With PBE, we obtain for RbLiTa2O6 (Amm2) a maximum distance from Li to its first-shell neighbors of 1.944 Å.